Calculated properties

[DFT (PBE)] WAlN2 [P3m1], (11-20) surface, 9.0 Å film: work function = 3.63 eV
[DFT (PBEsol)] (1 1 0)-oriented CdAg surface [Pm-3m], film thickness 9.4 Å: work function = 4.44 eV
[DFT-LDA] NiSi, (001)-cut slab, t ≈ 11 Å, outermost Si atoms replaced with Al: work function = 3.98 eV
[DFT (PBE)] (0 1 0)-oriented C2GeSi5 surface [Cm], film thickness 10.6 Å: work function = 4.56 eV
[DFT (PBE)] (1 0 0)-oriented NiCoGeSi surface [P2_1], film thickness 13.5 Å: work function = 4.59 eV
[DFT (PBEsol)] (1 0 0)-oriented SnPbTl2Te4 surface [C2/m], film thickness 7.4 Å: work function = 4.37 eV
[DFT (PBE)] (0 0 1)-oriented HfGa2-type Al2Ti surface, film thickness 18.1 Å: work function = 4.43 eV
[DFT (PBEsol)] (10-10)-oriented MoVC2 surface [R-3m], film thickness 5.2 Å: work function = 4.44 eV
[DFT (PBE)] PtNiGe2 [Pmn21], (100) surface, 5.5 Å film: work function = 4.54 eV
[DFT-LDA] ZrTe2 [P-3m1], sheet, 1 layer: work function = 5.03 eV
[DFT (PBE)] (0001)-oriented C40 TaGe2 surface, film thickness 4.5 Å: work function = 4.45 eV
[RPBE] (11-20)-oriented AuSbTe2 surface [R3m], film thickness 8.3 Å: work function = 4.92 eV
[DFT (PBE)] (11-20)-oriented YLa surface [R3m], film thickness 7.4 Å: work function = 2.82 eV
[r2SCAN meta-GGA] (0 0 1)-oriented NiRuGe2 surface [P2_1/m], film thickness 18.9 Å: work function = 4.59 eV
[DFT (PBE)] (10-10)-oriented ZrHf surface [R-3m], film thickness 4.5 Å: work function = 3.31 eV
[DFT (PBEsol)] (0 1 0)-oriented PdPtTe4 surface [P2_1/c], film thickness 10.2 Å: work function = 4.54 eV
[rev-vdW-DF2] WNbS3Se [C2/m], isolated sheet, 1L (remark: doubtful): work function = 5.84 eV
[DFT (PBE)] (10-10)-oriented Co2Rh surface [P-3m1], film thickness 6.8 Å: work function = 4.60 eV
[DFT (PBEsol)] CrSn2 [P6222], (0001) surface, 7.4 Å film: work function = 4.20 eV
[DFT-LDA] (11-20)-oriented Al2InSb3 surface [P3m1], film thickness 6.6 Å (remark: doubtful): work function = 5.01 eV
[r2SCAN+rVV10] WGe2 [I4/mmm], (100) surface, 8.4 Å film: work function = 4.88 eV
[r2SCAN+D3(BJ)] (0001)-oriented rhombohedral Sb surface, film thickness 18.4 Å: work function = 4.25 eV [experimental value: Sb (rhombohedral, R-3m): work function 4.55 eV]
[DFT (PBEsol)] Hf4ZrC5 [C2/m], (110) surface, 6.2 Å film: work function = 3.63 eV
[DFT (PBEsol)] (11-20)-oriented Al2PSb surface [R3m], film thickness 6.2 Å (remark: doubtful): work function = 5.12 eV
[DFT-LDA] NbPS [Immm], (001) surface, 6.0 Å film: work function = 5.42 eV
[PBE+rVV10L] BiNa, (110)-cut slab, thickness ≈ 12 Å, indexed as {100} in the underlying cubic cell, Ag substituted for the outermost Na: work function = 4.47 eV
[r2SCAN meta-GGA] NiCo2Ir, (100)-cut slab, thickness ≈ 10 Å, indexed as {100} in the underlying tetragonal cell, Rh substituted for the outermost Co: work function = 4.74 eV
[DFT (PBEsol)] (0 1 0)-oriented VNiTe4 surface [P2_1/m], film thickness 5.4 Å: work function = 4.62 eV
[DFT-LDA] (10-10)-oriented WAs surface [P6_3mc], film thickness 10.5 Å: work function = 4.65 eV
[DFT (PBEsol)] (0001)-oriented CdAg3 surface [P6_3/mmc], film thickness 9.6 Å: work function = 4.67 eV
[WC] MoSe2, molybdenum-site niobium (Nb_Mo) in a sheet, with 14.3% niobium: work function = 5.43 eV
[optB86b-vdW] (1 0 0)-oriented Al5Ag surface [C2/m], film thickness 21.0 Å: work function = 4.16 eV